Calculated properties

crystal & symmetry & functional & result \\
\hline
rhombohedral intermetallic Ba$_2$Sn$_7$ & No. 166 & r2SCAN & theoretical band gap 0.00 eV \\
LaBePuN3 & P-1 & r2SCAN & mean Bader charge (La) 1.91 e; mean Bader charge (Be) 1.68 e; mean Bader charge (Pu) 2.03 e; mean Bader charge (N) -1.87 e \\
tetragonal terbium bismuth oxide (Tb$_2$BiO$_2$) & No. 139 & r2SCAN & volume 20.4 Å³/atom \\
monoclinic FePO$_4$·2H$_2$O & - & r2SCAN+U & electron mass (along a) 5.8 m_e \\
monoclinic CuWO$_3$F$_2$ & No. 11 & r2SCAN & mean Bader basin volume (Cu) 9.8 Å³; mean Bader basin volume (W) 9.0 Å³; mean Bader basin volume (O) 14.8 Å³; mean Bader basin volume (F) 12.8 Å³ \\
BaPdCl4 & Pbcn & HSE06 & theoretical least direct gap 2.91 eV; theoretical band gap with spin-orbit coupling 2.87 eV \\
triclinic lithium lead nickel oxide (LiPb$_2$NiO$_6$) & No. 1 & r2SCAN+U & magnetisation 0.10 T \\
Fe4Nb2O9 & Cc & r2SCAN+U & volume 11.3 Å³/atom \\